With r2SCAN, we obtain for hexagonal TcBe₂N₃ [No. 194] a formation energy of -0.83 eV/atom.